Calculations on HfNbW4Zr2Si8 (space group #6) with PET-OMat-S (machine-learned potential) yield a formation energy per atom of -0.37 eV atom⁻¹.
Calculations on Al2InB3Sb3As3 (space group Cm) with AM05 (remark: doubtful: it includes the strain energy of another functional's geometry) yield a formation energy per atom of 0.33 eV atom⁻¹.